[ωB97M-V//r2SCAN+rVV10] amorphous SiO2 with 4.1 OH per 100 Å² of surface, reaction OH* + OctSH → C8H17S* + H2O (OctSH = 1-octanethiol), A = 2.90 nm² per cell (remark: r2SCAN+rVV10 missed its lab check on barriers; one patch of a glass that a learned potential made; the slab has a lower form): activation energy Ea referenced to the adsorbed state = 1.92 eV, ETS − E(separated reactants) = 0.88 eV
[ωB97M-V//r2SCAN+rVV10 with a CCSD(T) cluster correction] otherwise H-terminated Ge(001)-(2×1), reaction SiH2Cl* → SiH* + HCl(g) (elimination from an adsorbed fragment; the group's Cl leaves with one of its own H atoms) at the two atoms of one dimer (Ge-SiH2Cl and Ge-H), A = 2.56 nm² per surface cell (remark: not checked against measurements): energy barrier measured from the start of the path = 3.22 eV, Ea,rev (from adsorbed products) = 0.60 eV